At the r2SCAN+rVV10 level, the (110) surface of Sc2CoAs [Amm2] (7.8 Å film) (remark: doubtful: it includes the strain energy of another functional's geometry) shows a surface energy per unit area of 1.43 J m-2. At the HSE06 level, Cs3SO4F [P-43m] shows a calculated energy band gap of 6.16 eV. At the r2SCAN level, a neutral vacancy on the Ag sublattice (V_Ag) in Cs2AgF5 [P4/mmm] (32-atom supercell) shows a mean outward displacement of first-shell atoms from the defect site of 0.390 Å and a maximum host-atom displacement of 0.441 Å. At the HSE06 level, a Cl-on-Se substitution (Cl_Se) (next to 3 Cu and 3 Hf) in Cu2HfSe3 [P-1] (1/12 substitution) shows a calculated widest DOS gap near the Fermi level E_F of 1.365 eV and a calculated highest occupied to lowest unoccupied eigenvalue gap of 0.000 eV. According to LDA, a Ni3Cu2Ga(10-10) slab [P-3m1] (10.3 Å thin film) has an E_vac − E_F of 5.04 eV. According to PBEsol, a CaZnGe(11-20) slab [P-6m2] (4.2 Å thin film) has a surface energy per unit area of 1.04 J m-2. According to mBEEF, a Sb-on-Ge substitution (Sb_Ge) (6-fold site) in BaGe7P12 [R-3] (1/14 substitution) (remark: doubtful: it includes the strain energy of another functional's geometry) has a substitution energy of 0.75 eV. At the HISS level, InGa2Al2P5 [Cm] shows a calculated smallest valence-to-conduction band gap at the same k-point of 2.885 eV and a hole conductivity effective mass (directional harmonic mean) of 0.316 m_0. According to PBEsol, a slab model of the (10-10) surface of SrMgGa4 (slab thickness of about 12 Å, indexed in the ordered cell, Ga atoms nearest the surface replaced with Al) (remark: doubtful) has a density of states N(E) averaged over approximately E_F ± 0.2 eV of 0.444 states/eV per atom. According to Stillinger-Weber (force field), Cd5SeS2Te2 [Cm] has a transverse wave speed c_T in a polycrystalline solid of 2.247 km/s and a Debye temperature from elastic constants of 242.7 K. At the HSE06 level, an Y2C(11-20) slab [P-3m1] (5.3 Å thin film) shows a calculated energy band gap of 0.00 eV. Experimentally, bulk Y2C (R-3m) has a band gap of 0 eV (metallic, no gap). According to HISS, Cl substituting for Br in a sheet of CaOBr (1 in 8) has a calculated widest DOS gap near the Fermi level E_F of 5.652 eV and a calculated highest occupied to lowest unoccupied eigenvalue gap of 5.652 eV. According to PET-OMat-S (machine-learned potential), a neutral Pt-on-Si antisite (Pt_Si) in Ti5Pt5Ge3Si2 [Imm2] (30-atom host supercell, chemical potentials taken from the elemental phases) has an E_form of 2.01 eV. At the HSE06+D3(BJ) level, Ta2Pt2Se5Te3 [P3m1] shows a density of states N(E) averaged over approximately E_F ± 0.4 eV of 0.340 states/eV per atom. According to HSE06, a Zn-on-Ag substitution (Zn_Ag) (next to 3 Ag, 12 Au and 1 Sr) in SrAu8Ag3 [Cm] (1/9 substitution) (remark: doubtful: it includes the strain energy of another functional's geometry) has a substitution energy of 0.15 eV. At the r2SCAN+rVV10 level, a BaPdO3(100) slab [C2/m] (19.5 Å thin film) shows a valence band maximum below the vacuum level of 4.02 eV.